crystal  symmetry  method  atomic volume [Å3/atom]
CdPb5Se6  C2/m  GFN1-xTB (tight binding)  26.1